Simulation summary

r2SCAN+rVV10 run on bare Co(0001), reaction TiCl3* → TiCl2* + Cl* (further dissociation; following TiCl4 → TiCl3* + Cl*; the grafted Ti is bonded to seven Co of the surface), 0.84 nm² cell finished: TS bond length of the Ti–Cl bond that is cleaved = 3.11 angstrom, lower bound on the size of the imaginary frequency along the reaction coordinate at the TS = 108 cm^-1